Calculations on ordered In1.5Al0.5O3 [R-3, rhombohedral] with r2SCAN meta-GGA yield a valence-band separation E_v1 − E_v2 of 0.05 eV.
Calculations on Rb2Cd2SeS2 [C2/m, monoclinic] with r2SCAN+rVV10 yield a valence-band separation E_v1 − E_v2 of 0.72 eV.
With r2SCAN meta-GGA, we obtain for ordered ZnSn0.5Ge0.5As2 [I-4, tetragonal] a valence-band separation E_v1 − E_v2 of 0.00 eV.
With r2SCAN meta-GGA, we obtain for CsUO2(NO3)3 [R-3c] a valence-band separation E_v1 − E_v2 of 0.00 eV.
With r2SCAN+rVV10, we obtain for C14H18Br4GeN2 [C2/m, monoclinic] a valence-band separation E_v1 − E_v2 of 0.31 eV.
With r2SCAN meta-GGA, we obtain for BaLu6Ge7O24 [P2_1/m, monoclinic] a valence-band separation E_v1 − E_v2 of 0.00 eV.
Calculations on C26H26S2 [P-1, triclinic] with r2SCAN+rVV10 yield a valence-band separation E_v1 − E_v2 of 0.11 eV.
Calculations on C16H12ClN3S [P-1] with r2SCAN+rVV10 yield a valence-band separation E_v1 − E_v2 of 0.20 eV.
With r2SCAN+rVV10, we obtain for Ba2CaS3 [Immm] a valence-band separation E_v1 − E_v2 of 0.00 eV.
With r2SCAN+rVV10, we obtain for rubidium thallium copper chloride (RbTlCuCl5) [C2/c, monoclinic] a valence-band separation E_v1 − E_v2 of 0.00 eV.
With r2SCAN meta-GGA, we obtain for lithium strontium manganese hydride (LiSr2MnH6) [Fm-3m, cubic] a valence-band separation E_v1 − E_v2 of 0.00 eV.
With r2SCAN+rVV10, we obtain for (NF4)(BF4) [Pbcm] a valence-band separation E_v1 − E_v2 of 0.00 eV.
Calculations on RbCuCdS2 [Cmme] with r2SCAN+rVV10 yield a valence-band separation E_v1 − E_v2 of 0.09 eV.
With r2SCAN+rVV10, we obtain for cesium strontium protactinium sulfide (CsSr2PaS5) [Immm, orthorhombic] a valence-band separation E_v1 − E_v2 of 0.33 eV.
With r2SCAN meta-GGA, we obtain for CaCeN2 [R-3m] a valence-band separation E_v1 − E_v2 of 0.02 eV.
With r2SCAN meta-GGA, we obtain for bismuth gallium oxide (BiGaO3) [R3c, rhombohedral] a valence-band separation E_v1 − E_v2 of 0.00 eV.
With r2SCAN+rVV10, we obtain for Tl2BiP2S7 [C2/c, monoclinic] a valence-band separation E_v1 − E_v2 of 0.00 eV.
Calculations on lithium actinium gold oxide (LiAc4AuO8) [Cmmm, orthorhombic] with r2SCAN meta-GGA yield a valence-band separation E_v1 − E_v2 of 0.00 eV.
Calculations on Li8N2Po [I4_1md, tetragonal] with r2SCAN meta-GGA yield a valence-band separation E_v1 − E_v2 of 0.00 eV.
With r2SCAN+rVV10, we obtain for Ba3Sb4 [Fdd2] a valence-band separation E_v1 − E_v2 of 0.00 eV.
Calculations on zinc indium fluoride (ZnInF3) [Pm-3m, cubic] with r2SCAN meta-GGA yield a valence-band separation E_v1 − E_v2 of 1.95 eV.
With r2SCAN+U+rVV10, we obtain for Hg2NiF8 [C2/m] a valence-band separation E_v1 − E_v2 of 0.21 eV.
With r2SCAN meta-GGA, we obtain for Ca2PaN3 [Immm] a valence-band separation E_v1 − E_v2 of 0.18 eV.
Calculations on ordered LiCd0.5Zn0.5F3 [R3, rhombohedral] with r2SCAN meta-GGA yield a valence-band separation E_v1 − E_v2 of 0.00 eV.